sX-LDA gives CsCl-type PdCu a density of states N(E) averaged over approximately E_F ± 0.2 eV of 0.152 states/eV per atom and a mean Fermi speed of 13.16 10⁵ m/s.
BEEF-vdW predicts that Ba2Re2Rh2As3P (C2) (at 4.5 GPa) has a density of states N(E) averaged over approximately E_F ± 0.2 eV of 0.378 states/eV per atom.
GGA-PBEsol gives FeCo2Ga3 (No. 123) (under biaxial strain of +3% in the (001) plane) a density of states N(E) averaged over approximately E_F ± 0.2 eV of 0.726 states/eV per atom, a DOS spin polarization near E_F of -26.44 %, a largest local magnetic moment (spin contribution) of 0.230 μ_B and an average in-plane normal stress (+ tensile, − compressive) of 8.351 GPa.
GGA-PBEsol gives Ir3Pt4Cu (P4/mmm) a density of states N(E) averaged over approximately E_F ± 0.2 eV of 1.335 states/eV per atom, a modulus of rigidity (Hill average) of 120.1 GPa, a modulus of elasticity (Hill average) of 317.6 GPa, an elastic tensor component C11 of 465.5 GPa, an elastic tensor component C12 of 206.0 GPa and an elastic tensor component C13 of 241.4 GPa.
r²SCAN+SOC gives VRh8 (No. 139) (external pressure of 6 GPa) a density of states N(E) averaged over approximately E_F ± 0.2 eV of 0.994 states/eV per atom.
r²SCAN+rVV10 predicts that MoSe2 (No. 12) (lattice fixed to that of MoTe2) has a density of states N(E) averaged over approximately E_F ± 0.2 eV of 0.405 states/eV per atom.
HISS predicts that Pd3Ga (No. 194) has a density of states N(E) averaged over approximately E_F ± 0.2 eV of 0.245 states/eV per atom.
r²SCAN predicts that Ag2CuInS4 (No. 121) (remark: doubtful: the average over energy may be far from the value at the Fermi level itself, and can even change the other way) has a density of states N(E) averaged over approximately E_F ± 0.2 eV of 0.695 states/eV per atom.